First-principles data

Crystal	Symmetry	Method	Average DOS within approximately ±0.2 eV of the Fermi level [states/eV per atom]
monoclinic NiPt3Ge4	Pm	LDA	0.316